First-principles data

Q: What does DFT (LDA) give for IrSnTe$_{4}$ (space group No. 12) (+1.5% uniaxial deformation along [001])?
A: The mean density of states in a window of roughly ±0.2 eV centred on E$_{F}$ is 0.419 states/eV per atom, the strain energy is 1.675 meV per atom and the σ (uniaxial, tension positive) is 1.287 GPa.

Task: estimate the DFT-PBEsol result for YCuSn (space group No. 186) (cell parameters taken from ZrCuSn).
Answer: mean density of states in a window of roughly ±0.2 eV centred on E$_{F}$ 0.281 states/eV per atom

Task: estimate the HISS+SOC result for HfSb$_{2}$ (space group No. 129) (strained +6.75% in shear between [110] and [001]).
Answer: mean density of states in a window of roughly ±0.2 eV centred on E$_{F}$ 0.265 states/eV per atom, strain energy 10.12 meV per atom and shear component of the stress tensor 2.209 GPa

Q: What does DFT-r2SCAN give for HfTiPt2W2 (space group Imm2) (on the lattice of HfTiNi2W2)?
A: The mean density of states in a window of roughly ±0.2 eV centred on E$_{F}$ is 0.824 states/eV per atom.

Q: What does DFT-HSE06 give for RuIr$_{3}$ (space group No. 65)?
A: The mean density of states in a window of roughly ±0.2 eV centred on E$_{F}$ is 0.691 states/eV per atom and the Fermi-surface average of v$_{F}$ is 8.140 10⁵ m/s.

Task: estimate the MVS result for HfZrSe3Te (space group P3m1) (-2.25% uniaxial strain along [1-100]).
Answer: mean density of states in a window of roughly ±0.2 eV centred on E$_{F}$ 0.113 states/eV per atom

Task: estimate the r²SCAN+D3(BJ) result for Ca$_{3}$Mg (space group No. 187).
Answer: mean density of states in a window of roughly ±0.2 eV centred on E$_{F}$ 1.143 states/eV per atom

Task: estimate the DFT (LDA) result for TaMoInC (space group No. 164).
Answer: mean density of states in a window of roughly ±0.2 eV centred on E$_{F}$ 0.506 states/eV per atom

Task: estimate the DFT (LDA) result for CaPtP (space group No. 187).
Answer: mean density of states in a window of roughly ±0.2 eV centred on E$_{F}$ 0.416 states/eV per atom and Fermi-surface average of v$_{F}$ 6.607 10⁵ m/s

Q: What does r²SCAN+SOC give for IrRh$_{3}$ (space group No. 65)?
A: The mean density of states in a window of roughly ±0.2 eV centred on E$_{F}$ is 1.195 states/eV per atom and the Fermi-surface average of v$_{F}$ is 5.130 10⁵ m/s.

Q: What does DFT-HSE06 give for CaScTaIr$_{2}$ (space group No. 119)?
A: The mean density of states in a window of roughly ±0.2 eV centred on E$_{F}$ is 0.527 states/eV per atom.

Q: What does DFT (LDA) give for Fe$_{2}$Pd$_{3}$Cu (space group No. 123) (cell parameters taken from Fe$_{2}$Pd$_{3}$Au)?
A: The mean density of states in a window of roughly ±0.2 eV centred on E$_{F}$ is 0.751 states/eV per atom, the spin polarization near the Fermi level is -54.58 % and the highest spin moment of any atom is 3.179 μ_B.

Task: estimate the AM05 result for 1T-TiS$_{2}$ (-2% uniaxial deformation along [11$\bar{2}$0]).
Answer: mean density of states in a window of roughly ±0.2 eV centred on E$_{F}$ 0.178 states/eV per atom and Fermi-surface average of v$_{F}$ 3.007 10⁵ m/s

Task: estimate the WC result for TaVSn (space group Imma).
Answer: mean density of states in a window of roughly ±0.2 eV centred on E$_{F}$ 0.794 states/eV per atom

Task: estimate the DFT-HSE06 result for Ta$_{4}$V$_{2}$C$_{3}$ (space group No. 156) (cell parameters taken from Ta$_{4}$Nb$_{2}$C$_{3}$).
Answer: mean density of states in a window of roughly ±0.2 eV centred on E$_{F}$ 0.278 states/eV per atom

Q: What does vdW-DF give for HfTi$_{3}$C$_{2}$N$_{2}$ (space group No. 139)?
A: The mean density of states in a window of roughly ±0.2 eV centred on E$_{F}$ is 0.351 states/eV per atom.

Q: What does TPSS give for TiPdGe (space group No. 187)?
A: The mean density of states in a window of roughly ±0.2 eV centred on E$_{F}$ is 0.548 states/eV per atom and the Fermi-surface average of v$_{F}$ is 3.461 10⁵ m/s.

Task: estimate the DFT (LDA) result for ordered Mg$_{0.5}$Hg$_{0.5}$S (space group No. 141).
Answer: mean density of states in a window of roughly ±0.2 eV centred on E$_{F}$ 0.142 states/eV per atom

Task: estimate the DFT (LDA) result for CaMgIn (space group No. 129) (at p = 2 GPa) (remark: doubtful).
Answer: mean density of states in a window of roughly ±0.2 eV centred on E$_{F}$ 0.416 states/eV per atom

Task: estimate the AM05 result for HfZrCoNi (space group No. 38).
Answer: mean density of states in a window of roughly ±0.2 eV centred on E$_{F}$ 0.808 states/eV per atom and Fermi-surface average of v$_{F}$ 2.963 10⁵ m/s

Q: What does DFT (LDA) give for Heusler TiCu$_{2}$In (space group No. 225)?
A: The mean density of states in a window of roughly ±0.2 eV centred on E$_{F}$ is 0.460 states/eV per atom and the Fermi-surface average of v$_{F}$ is 4.589 10⁵ m/s.

Task: estimate the DFT (LDA) result for Hf$_{2}$WAl$_{3}$ (space group No. 166).
Answer: mean density of states in a window of roughly ±0.2 eV centred on E$_{F}$ 0.673 states/eV per atom

Q: What does SCAN give for Ru$_{5}$Pt$_{3}$ (space group No. 187)?
A: The mean density of states in a window of roughly ±0.2 eV centred on E$_{F}$ is 1.046 states/eV per atom.

Q: What does DFT-r2SCAN give for SrCaPt$_{2}$Zn (space group No. 44)?
A: The mean density of states in a window of roughly ±0.2 eV centred on E$_{F}$ is 0.402 states/eV per atom.